formula & symmetry & system & theory & remark & result \\
\hline
ZrK3NaSe4 & P-43m, no. 215 & - & DFT-r2SCAN & - & V/N 51.0 Å^3/atom \\
Au3Sc2Ca & P4/mmm, no. 123 & in the unit cell of CaY2Au3 & DFT-HSE06 & - & density of states within about 0.2 eV of the Fermi energy 0.604 states/eV per atom \\
Ga5RuHf & P4/mmm, no. 123 & - & PET-OMat-S (machine-learned potential) & - & stiffness matrix element C44 57.17 GPa; ν (Hill average) 0.314; isotropic aggregate V_P 4.418 km s⁻¹; polycrystalline transverse sound velocity 2.301 km s⁻¹; Θ_D (elastic) 297.0 K \\
Sn2VS3Se3 & R3, no. 146 & - & rVV10 & without LO-TO splitting & maximum zone-center phonon frequency (no LO-TO splitting) 348 cm⁻¹ \\
HfCs2Cl4Br2 & C2/m, no. 12 & - & optB88-vdW & without LO-TO splitting & maximum zone-center phonon frequency (no LO-TO splitting) 302 cm⁻¹ \\
AlLiRb2F6 & Fm-3m, no. 225 & - & DFT-HSE06 & - & calculated bandgap energy 9.76 eV \\
Sn2CdBeSb3As & Cm, no. 8 & - & DFT-r2SCAN & - & ρ 5.596 g/cm3; average distance from each atom to its closest neighbor 2.489 angstrom; a 8.834 angstrom; length of lattice vector b 8.832 angstrom; c 7.482 angstrom; lattice angle β of the conventional cell 125.7 deg \\
Mg7S2Se3Te2 & R3m, no. 160 & +2% (0001) biaxial strain, out-of-plane dimension fixed & DD-r2SCANH & - & calculated lowest direct bandgap 2.999 eV \\
Pd4Eu2AsP3 & Amm2, no. 38 & - & DFT-PBEsol & - & lowest zone-center optical phonon frequency (negative if imaginary) 73.62 cm⁻¹ \\
Zn4BeS5 & I-4m2, no. 119 & (001)-plane biaxial strain: +1.2% & DFT-r2SCAN & - & calculated bandgap energy 3.08 eV \\
IrGe & P63/mmc, no. 194 & in the unit cell of IrSn & DFT (LDA) & - & density of states within about 0.2 eV of the Fermi energy 0.503 states/eV per atom; mean Fermi speed 6.020 10⁵ m/s \\
TiCd & P-6m2, no. 187 & - & MACE-MPA-0 (machine-learned potential) & - & ΔH_f 0.03 eV per atom \\
AgTiF6 & P-1, no. 2 & (001)-plane biaxial strain: +0.5% & HISS & - & largest on-site spin moment 0.766 μB; E(ε) − E(0) 0.056 meV atom⁻¹; average in-plane stress (σ_xx + σ_yy)/2 (tensile > 0) 0.065 GPa \\
MoPt2Cu & P4/mmm & - & SevenNet-l3i5 (machine-learned potential) & - & lowest zone-center optical phonon frequency (negative if imaginary) 85.13 cm⁻¹ \\
Zn2Y & P-62m, no. 189 & - & SCAN+rVV10 & - & calculated bandgap energy 0.00 eV \\
BaHOI & P63mc, no. 186 & - & DFT-HSE06 & - & calculated bandgap energy 4.94 eV \\